Simulation summary

SrTi2Nb2O6 (P4/mmm); r2SCAN+U; bulk modulus B: 195 GPa
Na3CeAc2Se6 (C2/m); r2SCAN+rVV10 shifted to the HSE06 gap; static refractive index n(0): 2.11; electronic dielectric constant: 4.44; refractive index at 589 nm: 2.17; long-wavelength refractive-index anisotropy: 0.087; Δn(589 nm): 0.098; Abbe number (νd): 25
CaLa9Cr5Ti5O30 (P1); DFT-r2SCAN; paramagnetic Curie–Weiss temperature: -187 K
SrMgPt (P4/nmm); DFT-r2SCAN; bulk modulus B: 52 GPa